| Formula | Symmetry | System | Method | Remark | Result |
|---|---|---|---|---|---|
| ordered Zr0.5Ti0.5N | P4/mmm | -0.5% [001] uniaxial strain | PBE | - | density of states within about 0.2 eV of the Fermi energy 0.403 states/eV per atom; Fermi velocity averaged over the Fermi surface 7.514 10⁵ m/s |
| Ge5PbSn2 | P3m1 | - | r2SCAN | - | density of states within about 0.2 eV of the Fermi energy 0.211 states/eV per atom |
| MgO2SV | P4/mmm | - | PBE | - | density of states within about 0.2 eV of the Fermi energy 0.257 states/eV per atom; largest local magnetic moment (spin contribution) 1.017 μB |
| Pt4Si3V | Pm | - | PBE | - | density of states within about 0.2 eV of the Fermi energy 0.571 states/eV per atom; spin polarization near the Fermi level 23.86 %; largest local magnetic moment (spin contribution) 1.523 μB |
| LaRhSi3 | I4mm | - | r2SCAN | - | density of states within about 0.2 eV of the Fermi energy 0.335 states/eV per atom |
| SSeTi | - | 2D sheet | PW91 | - | density of states within about 0.2 eV of the Fermi energy 0.204 states/eV per atom |
| cubic CV | - | - | optB86b-vdW | - | density of states within about 0.2 eV of the Fermi energy 0.566 states/eV per atom; Fermi velocity averaged over the Fermi surface 4.643 10⁵ m/s |
| 1T-TaSe2 | P-3m1 | - | LDA | - | density of states within about 0.2 eV of the Fermi energy 0.497 states/eV per atom; Fermi velocity averaged over the Fermi surface 5.613 10⁵ m/s |
| BaF6W | Fm-3m | - | SCAN | - | density of states within about 0.2 eV of the Fermi energy 1.803 states/eV per atom |
| BiGeInTe4 | I-4m2 | - | PBE | doubtful | density of states within about 0.2 eV of the Fermi energy 0.411 states/eV per atom |
| Ag2AuCl6Y | Fm-3m | in the K2YAuCl6 lattice | PBE | doubtful | density of states within about 0.2 eV of the Fermi energy 0.132 states/eV per atom |
| La2Au2MgSn | P3m1 | on the lattice of Y2Au2MgSn | PBEsol | - | density of states within about 0.2 eV of the Fermi energy 0.939 states/eV per atom |
| 1T-Te2Ti | P-3m1 | in the HfTe2 lattice | LDA | - | density of states within about 0.2 eV of the Fermi energy 0.506 states/eV per atom; Fermi velocity averaged over the Fermi surface 3.531 10⁵ m/s |
| CuSe | F-43m | - | PBE | - | density of states within about 0.2 eV of the Fermi energy 0.846 states/eV per atom; Fermi velocity averaged over the Fermi surface 5.081 10⁵ m/s |
| Sn3Si | R3m | - | optB88-vdW | doubtful | density of states within about 0.2 eV of the Fermi energy 0.076 states/eV per atom |
| O6RuSr2Zr | I4/m | - | vdW-DF | - | density of states within about 0.2 eV of the Fermi energy 0.312 states/eV per atom; spin polarization near the Fermi level -99.37 %; largest local magnetic moment (spin contribution) 1.353 μB |
| CdAs | Fm-3m | - | optB86b-vdW | - | density of states within about 0.2 eV of the Fermi energy 0.577 states/eV per atom; Fermi velocity averaged over the Fermi surface 8.850 10⁵ m/s |
| AlGeHPb | P3m1 | +1.5% [0001] uniaxial strain | LDA | - | density of states within about 0.2 eV of the Fermi energy 0.129 states/eV per atom; energy difference ΔE with respect to the unstrained lattice 0.628 meV atom⁻¹; applied uniaxial stress (σ > 0 for tension) 0.632 GPa |
| ordered Sn0.25Si0.25Ge0.5 | P6_3mc | biaxially strained by -1.6% in the (0001) plane | PBEsol | - | density of states within about 0.2 eV of the Fermi energy 0.059 states/eV per atom; energy difference ΔE with respect to the unstrained lattice 6.354 meV atom⁻¹; average in-plane stress (σxx + σyy)/2 (tensile > 0) -2.490 GPa |
| Al3GePd3Pt | R3 | biaxially strained by -0.8% in the (0001) plane | PBEsol | - | density of states within about 0.2 eV of the Fermi energy 0.227 states/eV per atom; energy difference ΔE with respect to the unstrained lattice 1.582 meV atom⁻¹; average in-plane stress (σxx + σyy)/2 (tensile > 0) -2.113 GPa |
| Br2CrNiS2 | - | 2D sheet | PBEsol | - | density of states within about 0.2 eV of the Fermi energy 0.440 states/eV per atom; largest local magnetic moment (spin contribution) 2.503 μB |
| NbRuCoNi | Pmmm | - | PBEsol | - | density of states within about 0.2 eV of the Fermi energy 0.893 states/eV per atom; Fermi velocity averaged over the Fermi surface 3.029 10⁵ m/s; spin polarization near the Fermi level -1.79 %; largest local magnetic moment (spin contribution) 0.672 μB |
| C5NbSi4 | I-4m2 | +0.5% [001] uniaxial strain | PBE | - | density of states within about 0.2 eV of the Fermi energy 0.307 states/eV per atom; energy difference ΔE with respect to the unstrained lattice 0.226 meV atom⁻¹; applied uniaxial stress (σ > 0 for tension) 1.346 GPa |
| Heusler Co2FeIn | Fm-3m | - | WC | doubtful | density of states within about 0.2 eV of the Fermi energy 0.321 states/eV per atom; spin polarization near the Fermi level 31.15 % |